Computed values

compound & symmetry & case & experimental value & method & theoretical E$_g$ [eV] \\
\hline
MoPdNi$_2$Ge$_2$ & P4mm & under uniaxial strain of -1% in the [001] direction & - & TPSS & 0.0 \\
Al$_4$N$_2$PAs & I-4 & - & - & HSE06 & 1.9 \\
Ca2AsN3 & Cmc21 & - & - & DD-RSH-CAM & 4.7 \\
stibnite (antimony sulfide) & - & - & band gap 1.7 eV (orthorhombic, 300 K) & LDA & 1.1 \\
Ag3SbO4 & P-43n & +2% uniaxial strain along [110], other dimensions held & - & BEEF-vdW & 0.0 \\
K$_2$NaLiS$_2$ & P-4m2 & - & - & HSE06 & 3.9 \\
ZrTiCSe & P-6m2 & - & - & HSE06 & 0.0 \\
SnGeO$_4$ & Cmmm & +3% biaxial strain parallel to (001) & - & GW (G0W0 from HSE06) & 3.3 \\